Within r²SCAN+rVV10 with HSE06 band edges, a Zr substitutional on Mg in ordered Mg$_{0.5}$Zn$_{0.5}$Se (P$\bar{4}$m2) (ordered alloy) is found to have a most positive stable charge of 2 e and a lowest stable charge state of 0.00 e.
A K substitutional on In in ordered In$_{0.75}$Al$_{0.25}$As (P$\bar{4}$3m) (ordered alloy) was studied in r²SCAN+rVV10 with HSE06 band edges (remark: a further charge may be stable), where its most positive stable charge equals 0.00 e and its lowest stable charge state equals -2 e.
Within HSE06, a Cu substitutional on Pb in B1 lead monoselenide (remark: this method missed its lab check) is found to have a most positive stable charge of 0.00 e and a lowest stable charge state of -1 e.
An interstitial Mo atom in ordered In$_{0.25}$Al$_{0.75}$As (P$\bar{4}$3m) (ordered alloy) was studied in HSE06 (remark: a lower state may be missing; a further charge may be stable; this method missed its lab check), where its most positive stable charge equals 2 e and its lowest stable charge state equals 0.00 e.
Pt on Ce's site in ceria (CeO2) (Fm-3m) was studied in DD-RSH-CAM (remark: a further charge may be stable), where its most positive stable charge equals 6 e and its lowest stable charge state equals -2 e.
An interstitial Au atom in ordered Hf$_{0.5}$Zr$_{0.5}$O$_2$ (P$\bar{1}$) (ordered alloy) was studied in DD-RSH-CAM (remark: a further charge may be stable; a lower state may be missing; the carriers may be the host's own; this method missed its lab check), where its most positive stable charge equals 3 e and its lowest stable charge state equals -1 e.
Within r²SCAN+rVV10 with HSE06 band edges, a C substitutional on Sb in stibnite diantimony trisulfide (Pnma) (Wyckoff position 4c, coordinated by 5 S at an average distance of 2.70 Å) (remark: this method missed its lab check) is found to have a most positive stable charge of 1 e and a lowest stable charge state of -1 e.
Within DD-RSH-CAM, interstitial Ta in Al8SbAs7 (F-43m) (an ordered alloy) (remark: a lower state may be missing; this method missed its lab check) is found to have a most positive stable charge of 2 e and a lowest stable charge state of 0.00 e.
A Ga substitutional on Mg in ordered Mg$_{0.125}$Zn$_{0.875}$Se (F$\bar{4}$3m) (ordered alloy) was studied in r²SCAN with HSE06 band edges (remark: this method missed its lab check), where its most positive stable charge equals 1 e and its lowest stable charge state equals 0.00 e.
Within DD-RSH-CAM, a Ta substitutional on Ge in ordered GeSe$_{0.75}$S$_{0.25}$ (P$\bar{1}$) (chemically ordered alloy, 2i lattice site, coordination shell of 1 S and 2 Se with mean radius 2.53 Å) (remark: a charge may not be stable) is found to have a most positive stable charge of 3 e and a lowest stable charge state of -2 e.
Mg on Ba's site in rhombohedral BaTiO3 (R3m) was studied in DD-RSH-CAM (remark: the carriers may be the host's own; a charge may not be stable; a further charge may be stable), where its most positive stable charge equals 2 e.
A Rh substitutional on Ge in ordered GeSe$_{0.25}$S$_{0.75}$ (P$\bar{1}$) (chemically ordered alloy, 2i lattice site, coordination shell of 2 S and 1 Se with mean radius 2.48 Å) was studied in DD-RSH-CAM (remark: a lower state may be missing; a further charge may be stable), where its most positive stable charge equals 1 e.
Within r²SCAN+rVV10 with HSE06 band edges, an interstitial Li atom in indium monoantimonide-I (remark: a lower state may be missing; this method missed its lab check) is found to have a most positive stable charge of 1 e and a lowest stable charge state of 0.00 e.
Li on Al's site in Al4Sb3As (P-43m) (an ordered alloy) was studied in r²SCAN+rVV10 with HSE06 band edges (remark: a further charge may be stable), where its most positive stable charge equals 0.00 e and its lowest stable charge state equals -2 e.
Within HSE06, a vanadium substitutional on Al in ordered In$_{0.5}$Al$_{0.5}$P (P$\bar{4}$m2) (remark: this method missed its lab check) is found to have a most positive stable charge of 0.00 e and a lowest stable charge state of -1 e.
Within HSE06, an interstitial Li atom in BiSbTe$_3$ (P2/m) (ordered alloy) (remark: a lower state may be missing; this method missed its lab check) is found to have a most positive stable charge of 1 e and a lowest stable charge state of 0.00 e.